DFT results

At the r2SCAN meta-GGA level, Ca2In5Sn5 [P-1] shows a Sn 5p electron count per atom (filled states) of 2.7 and a centre of gravity of the occupied Sn 5p states with respect to the Fermi energy of -2.70 eV.
At the r²SCAN+rVV10 level, Sr4P2Se [Fd-3m] shows a P 3p electron count per atom (filled states) of 5.0, a phosphorus 3p band centre (filled states only, valence band top at zero) of -0.50 eV, a Se 4p electron count per atom (filled states) of 5.5 and a selenium 4p band centre (filled states only, valence band top at zero) of -1.72 eV.